{"formula": "MoP", "sg": "P-6m2", "case": "interstitial Ni", "xc": "RPBE on r2SCAN geometries", "remark": "not checked against measurements", "dissolution energy of Ni, referenced to bulk Ni [eV]": 2.12}
{"formula": "palladium silicide", "sg": "P-62m", "case": "Pd-site La (LaPd), lowest-energy inequivalent site", "xc": "PBEsol on r2SCAN geometries", "remark": "not checked against measurements", "heat of solution of lanthanum (references: bulk La and bulk Pd) [eV]": 0.60}